Computed values

N12 run on CdAl2S4 (P-42m, No. 111) finished: static dielectric constant = 8.0
r2SCAN meta-GGA run on Li2AlBSe4 (I-4) finished: static dielectric constant = 7.5
DFT (PBEsol) run on SrThBr6 (R-3), +1% biaxial strain in the (0001) plane finished: static dielectric constant = 7.8
DFT (PBEsol) run on Fr2KBr3 (P-3m1, No. 164) finished: static dielectric constant = 6.0
AM05 run on AgMgRhH6 (F-43m) finished: static dielectric constant = 16.7
DFT (PBEsol) run on Li2Be2PAs (P4mm, No. 99) finished: static dielectric constant = 15.1
DFT (PBEsol) run on SnPtO4 (I4_1md, No. 109) (remark: doubtful) finished: static dielectric constant = 13.4
r2SCAN meta-GGA run on LiScSTe (Cc) finished: static dielectric constant = 8.1
r2SCAN meta-GGA run on Rb2AgAlBr6 (Fm-3m, No. 225), constrained to the Rb2AgAlCl6 lattice finished: static dielectric constant = 7.0
DFT-LDA run on KGaPH (P3m1, No. 156) finished: static dielectric constant = 9.8
DFT (PBEsol) run on RbKAlF5 (Pmmm, No. 47), under +3% shear between [010] and [100] finished: static dielectric constant = 5.9
r²SCAN+D4 run on 8H-SiC, external pressure of 2 GPa finished: static dielectric constant = 9.8; vs experimental value: SiC (α, 6H, P63mc) at ambient pressure: static permittivity 10.2
r2SCAN meta-GGA run on InTaO4 (C2/m) finished: static dielectric constant = 14.4
r2SCAN meta-GGA run on wolframite-type ScNbO4 (P2/c, No. 13), biaxial ε∥ = +1%, (001) plane finished: static dielectric constant = 25.2
r2SCAN meta-GGA run on In6WO12 (R-3), -3% biaxial strain in the (0001) plane finished: static dielectric constant = 29.5
r2SCAN meta-GGA run on MgZn2F6 (P-31m, No. 162), external pressure of 12 GPa finished: static dielectric constant = 6.6